compound & system & theory & remark & result \\
\hline
Co(CH$_{2}$CHCH$_{2}$)(CO)$_{3}$/SiCl$_{4}$/H$_{2}$ thermal ALD of CoSi (dosed in that order) on Co/Si-terminated CoSi(100) & doses: 10 Pa for 2 s then 100 Pa for 10 s then 100 Pa for 10 s, with 5 s purges & a mean-field microkinetic model on r2SCAN+rVV10//rev-vdW-DF2 (worse than guessing on published processes) & this model missed its lab check; growth from the precursor alone may be false; the model has no sink for the precursor's carbon, so any that stays limits growth; the slab's lower magnetic state isn't used; self-limited growth, off the film's composition & net Co growth per cycle (300 °C) 8.8 atoms/nm²; net Si growth per cycle (300 °C) 1.6 atoms/nm²; net Co growth per cycle (400 °C) 6.1 atoms/nm²; net Si growth per cycle (400 °C) 1.6 atoms/nm² \\
thermal ALD of CoSi2 on Si-terminated CoSi2(111) from Co(EtCp)2, then SiH4 & doses: 10 Pa for 2 s then 100 Pa for 10 s, with 5 s purges & a mean-field microkinetic model on optB88-vdW//rev-vdW-DF2 (worse than guessing on published processes) & this model missed its lab check; growth from the precursor alone may be false; the model has no sink for the precursor's carbon, so any that stays limits growth; unlimited, CVD-like growth from an endless supply of gas, with solid C favoured; the precursor alone deposits more if its residues can form a compound & net Co growth per cycle (400 °C) 0.61 atoms/nm²; net Si growth per cycle (400 °C) 1.2 atoms/nm² \\